Simulation summary

La$_2$RhIn$_8$ [P4/mmm, #123] by r2SCAN => unscreened intraband plasma energy 4.53 eV, lowest principal unscreened plasma frequency 3.19 eV, lowest plasmon energy ħω_pl 11.96 eV, quasi-static Q$_{LSPR}$ (−ε$_1$/ε$_2$) at 633 nm 0.37, solar absorptivity of the opaque material 34 %, visible light transmittance of a 10 nm film 20 %
ScB$_2$C [Pbam, #55] by r2SCAN => unscreened intraband plasma energy 4.12 eV, lowest principal unscreened plasma frequency 3.30 eV, lowest plasmon energy ħω_pl 18.44 eV, solar absorptivity of the opaque material 53 %, visible light transmittance of a 10 nm film 48 %, width of the hyperbolic region 0.00 eV
Nb$_3$MoRu [Cmcm, #63] by r2SCAN => unscreened intraband plasma energy 4.78 eV, lowest principal unscreened plasma frequency 4.09 eV, lowest plasmon energy ħω_pl 10.83 eV, solar absorptivity of the opaque material 35 %, visible light transmittance of a 10 nm film 10 %, width of the hyperbolic region 0.00 eV
LaIn$_7$ [Fm-3m, #225] by r2SCAN => unscreened intraband plasma energy 6.07 eV, lowest plasmon energy ħω_pl 11.39 eV, quasi-static Q$_{LSPR}$ (−ε$_1$/ε$_2$) at 633 nm 1.4, solar absorptivity of the opaque material 20 %, visible light transmittance of a 10 nm film 19 %, interband ε$_2$ averaged over 800–2500 nm 69
PdRh$_2$Te$_6$ [C2/m, #12] by r2SCAN+rVV10 => unscreened intraband plasma energy 3.13 eV, lowest principal unscreened plasma frequency 2.54 eV, lowest plasmon energy ħω_pl 18.45 eV, solar absorptivity of the opaque material 45 %, visible light transmittance of a 10 nm film 18 %, width of the hyperbolic region 0.00 eV
SrZrPt$_2$Zn$_2$ [P-3m1, #164] by r2SCAN => unscreened intraband plasma energy 4.58 eV, lowest principal unscreened plasma frequency 2.43 eV, lowest plasmon energy ħω_pl 12.28 eV, quasi-static Q$_{LSPR}$ (−ε$_1$/ε$_2$) at 633 nm 0.06, solar absorptivity of the opaque material 38 %, visible light transmittance of a 10 nm film 34 %
LaAu$_2$Sn [P6$_3$/mmc, #194] by r2SCAN => unscreened intraband plasma energy 4.32 eV, lowest principal unscreened plasma frequency 3.03 eV, lowest plasmon energy ħω_pl 12.27 eV, quasi-static Q$_{LSPR}$ (−ε$_1$/ε$_2$) at 633 nm 0.04, solar absorptivity of the opaque material 42 %, visible light transmittance of a 10 nm film 30 %
Mn$_6$GeSi [P4/mmm, #123] by r2SCAN => unscreened intraband plasma energy 3.63 eV, lowest principal unscreened plasma frequency 3.31 eV, lowest plasmon energy ħω_pl 18.59 eV, solar absorptivity of the opaque material 47 %, visible light transmittance of a 10 nm film 20 %, width of the hyperbolic region 0.00 eV
HfZr$_5$Ti$_2$ [Immm, #71] by r2SCAN => unscreened intraband plasma energy 2.77 eV, lowest principal unscreened plasma frequency 2.41 eV, lowest plasmon energy ħω_pl 16.37 eV, quasi-static Q$_{LSPR}$ (−ε$_1$/ε$_2$) at 633 nm 0.17, solar absorptivity of the opaque material 38 %, visible light transmittance of a 10 nm film 20 %
ScRuPdAl [P4mm, #99] by r2SCAN => unscreened intraband plasma energy 3.51 eV, lowest principal unscreened plasma frequency 2.69 eV, lowest plasmon energy ħω_pl 15.28 eV, quasi-static Q$_{LSPR}$ (−ε$_1$/ε$_2$) at 633 nm 0.16, solar absorptivity of the opaque material 45 %, visible light transmittance of a 10 nm film 33 %
Sr3ZnAl3 [C2/m] by r2SCAN => unscreened intraband plasma energy 2.97 eV, lowest principal unscreened plasma frequency 1.62 eV, lowest plasmon energy ħω_pl 10.76 eV, quasi-static Q$_{LSPR}$ (−ε$_1$/ε$_2$) at 633 nm 0.12, solar absorptivity of the opaque material 45 %, visible light transmittance of a 10 nm film 31 %
Ni$_4$Si [I4/m, #87] by r2SCAN => unscreened intraband plasma energy 4.56 eV, lowest principal unscreened plasma frequency 4.23 eV, lowest plasmon energy ħω_pl 19.31 eV, quasi-static Q$_{LSPR}$ (−ε$_1$/ε$_2$) at 633 nm 0.57, solar absorptivity of the opaque material 34 %, visible light transmittance of a 10 nm film 27 %